Simulation summary

We ran r²SCAN+U on BaCrF4 (R-3) and found that its density is 4.18 g/cm³.
We ran r²SCAN on monoclinic Tl₃BS₃ (C2/c) and found that its formation energy is -0.5 eV per atom.